Calculated properties

Crystal; Symmetry; System; Functional; Remark; Electron affinity χ [eV]
YTaN2O; Pmc21, No. 26; (010) surface plane, film 12.2 angstroms in thickness; hybrid DFT (HSE06); -; 2.5
Al6PAs5; Cm, No. 8; (010) surface plane, film 18.0 angstroms in thickness; r2SCAN+D3(BJ); -; 4.4
Cd4HgS4Te; Imm2, No. 44; (100) surface plane, film 8.5 angstroms in thickness; DFT (r2SCAN); -; 4.3
LaI3; Cmcm, No. 63; atomically thin sheet, number of layers: 2; rVV10; -; 4.1
AcOBr; P4/nmm, No. 129; (100) surface plane, film 10.7 angstroms in thickness; DFT (PBEsol); -; 1.6
CaSn2Br6; C2/m, No. 12; atomically thin sheet, number of layers: 3; rVV10; -; 4.2
AgAuTe; C2/m, No. 12; (001) surface plane, film 5.6 angstroms in thickness; hybrid DFT (HSE06); doubtful; 5.0
SrI2; R-3m; sheet, 3 layers; rVV10; -; 3.0
Sr2CdPAs; Cmc21, No. 36; (100) surface plane, film 8.7 angstroms in thickness; r2SCAN+D4; -; 2.9
cubic ZnO2; -; (110) surface plane, film 3.4 angstroms in thickness; mTASK; -; 2.6
LaH2Cl; -; neutral v_H (6-fold site) in a sheet, 72-atom host supercell; r2SCAN+D3(BJ); -; 4.0
MgZrN2; Pnma, No. 62; (100) surface plane, film 9.6 angstroms in thickness; TM; -; 2.4
HfZrS2Se2; -; atomically thin sheet; DFT-LDA; -; 5.4
ordered SrSe0.8Te0.2; I4/m, No. 87; (100) surface plane, film 5.0 angstroms in thickness; GAM; -; 2.3
Bi2O2BrI; P4mm, No. 99; atomically thin sheet, 1-layer-thick film; PBEsol+D3(BJ); doubtful; 5.0
KICl2; C2/c, No. 15; (001) surface plane, film 4.3 angstroms in thickness; sX-LDA; -; 3.5
chalcopyrite GaAlAs2; I-42d; (110) surface, 6.0 Å film; DFT (PBEsol); -; 5.0
AuPS2; -; sheet; DFT-LDA; doubtful; 4.3
tetragonal AgTaO3; -; (101) surface plane, film 6.4 angstroms in thickness; DFT (r2SCAN); -; 3.9
monoclinic wolframite ScNbO4; -; (110) surface plane, film 3.7 angstroms in thickness; DFT (r2SCAN); -; 3.6
SrYAuSe3; P21/m, No. 11; (010) surface plane, film 8.2 angstroms in thickness; hybrid DFT (HSE06); -; 3.4
Sr2NH; R-3m, No. 166; (11-20) surface plane, film 13.2 angstroms in thickness; HISS; -; 1.1
Pb4SnS5; I4/m, No. 87; (110) surface plane, film 19.7 angstroms in thickness; WC; -; 3.6
CdHg2SeTe2; Imm2, No. 44; (100) surface plane, film 4.5 angstroms in thickness; DFT (r2SCAN); -; 4.0